| compound | space group | theory | theoretical VBM–CBM gap [eV] |
|---|---|---|---|
| Cd2Zn3Se2Te3 | Cm, monoclinic | B3LYP | 1.9 |